Computed values

| Formula | Symmetry | System | Theory | Remark | Result |
|---|---|---|---|---|---|
| Nb2CrRu | P4/mmm | (110) surface, 4.4 Å film | PBEsol+DMFT | - | largest screened d-shell local moment in the paramagnetic phase 1.416 Bohr magnetons; highest instantaneous on-site magnetic moment of the d electrons 2.490 Bohr magnetons; quasiparticle mass renormalization 2.015 |
| Ni5Zn2As | I4/mmm | - | PBEsol+DMFT | - | largest screened d-shell local moment in the paramagnetic phase 0.152 Bohr magnetons; highest instantaneous on-site magnetic moment of the d electrons 0.989 Bohr magnetons; quasiparticle mass renormalization 1.453 |
| hexagonal Ir₃Co | P6̄m2, hexagonal | Fe atom occupying an Ir lattice site (next to 12 Ir), substituted fraction x = 1/27 | PBEsol+DMFT | - | largest screened d-shell local moment in the paramagnetic phase 1.606 Bohr magnetons; highest instantaneous on-site magnetic moment of the d electrons 2.349 Bohr magnetons |
| Fe2RuIr8 | C2/m | - | PBEsol+DMFT | not the ground state | largest screened d-shell local moment in the paramagnetic phase 1.247 Bohr magnetons; highest instantaneous on-site magnetic moment of the d electrons 2.176 Bohr magnetons; quasiparticle mass renormalization 1.697 |
| FeSi-type RuSi | - | Ni atom occupying a Si lattice site, substituted fraction x = 1/16 | PBEsol+DMFT | - | largest screened d-shell local moment in the paramagnetic phase 0.218 Bohr magnetons; highest instantaneous on-site magnetic moment of the d electrons 1.452 Bohr magnetons |
| trigonal Ta₃MoZn₈ | P3m1, trigonal | neutral Zn vacancy defect (site 2 of 4), 36-site supercell | PBEsol+DMFT | - | largest screened d-shell local moment in the paramagnetic phase 0.094 Bohr magnetons; highest instantaneous on-site magnetic moment of the d electrons 1.756 Bohr magnetons |
| orthorhombic MnAu₂ | Pnma, orthorhombic | - | PBEsol+DMFT | - | largest screened d-shell local moment in the paramagnetic phase 3.845 Bohr magnetons; highest instantaneous on-site magnetic moment of the d electrons 3.932 Bohr magnetons |
| hexagonal V₄N₂PAs | P6̄m2, hexagonal | C atom occupying a N lattice site, substituted fraction x = 1/8 | PBEsol+DMFT | - | largest screened d-shell local moment in the paramagnetic phase 0.319 Bohr magnetons; highest instantaneous on-site magnetic moment of the d electrons 1.843 Bohr magnetons |
| IrCoGa2 | Fm-3m | - | PBEsol+DMFT | - | largest screened d-shell local moment in the paramagnetic phase 0.345 Bohr magnetons; highest instantaneous on-site magnetic moment of the d electrons 1.408 Bohr magnetons |
| orthorhombic PdNiTe | Pnma, orthorhombic | - | PBEsol+DMFT | - | largest screened d-shell local moment in the paramagnetic phase 0.081 Bohr magnetons; highest instantaneous on-site magnetic moment of the d electrons 0.962 Bohr magnetons; quasiparticle mass renormalization 1.286 |
| orthorhombic MnCo₂Ge | Cmmm, orthorhombic | - | PBEsol+DMFT | - | largest screened d-shell local moment in the paramagnetic phase 3.375 Bohr magnetons; highest instantaneous on-site magnetic moment of the d electrons 3.559 Bohr magnetons |
| MnAl | Pm-3m | Sb substituting for Al, 1 in 16 | PBEsol+DMFT | - | largest screened d-shell local moment in the paramagnetic phase 1.979 Bohr magnetons; highest instantaneous on-site magnetic moment of the d electrons 2.574 Bohr magnetons |
| orthorhombic TiAlCoCu₂ | Cmcm, orthorhombic | - | PBEsol+DMFT | - | largest screened d-shell local moment in the paramagnetic phase 0.458 Bohr magnetons; highest instantaneous on-site magnetic moment of the d electrons 1.615 Bohr magnetons; quasiparticle mass renormalization 1.655 |
| monoclinic VSn₂PtSe₈ | P2/m, monoclinic | Bi atom occupying a Se lattice site (next to 1 Pt and 2 Sn), substituted fraction x = 1/16 | PBEsol+DMFT | - | largest screened d-shell local moment in the paramagnetic phase 2.066 Bohr magnetons; highest instantaneous on-site magnetic moment of the d electrons 2.470 Bohr magnetons |
| CrCo5 | P1 | - | PBEsol+DMFT | - | largest screened d-shell local moment in the paramagnetic phase 0.450 Bohr magnetons; highest instantaneous on-site magnetic moment of the d electrons 2.065 Bohr magnetons; quasiparticle mass renormalization 1.670 |
| CoPtNi2 | P4/mmm | Fe substituting for Ni, 25% Fe | PBEsol+DMFT | - | largest screened d-shell local moment in the paramagnetic phase 2.606 Bohr magnetons; highest instantaneous on-site magnetic moment of the d electrons 2.840 Bohr magnetons |